Simulation summary

YCo(CN)6 (space group P63/mmc) by DFT (LDA) => formation energy from the elements -0.10 eV per atom
AlTa2O6 (space group Cmmm), no spin by DFT-r2SCAN => formation energy from the elements -3.06 eV per atom
Ru15Sr16O48 (space group #2) by DFT-r2SCAN => formation energy from the elements -2.05 eV per atom
Sc3SiS2 (space group #12) by r2SCAN+rVV10 => formation energy from the elements -1.72 eV per atom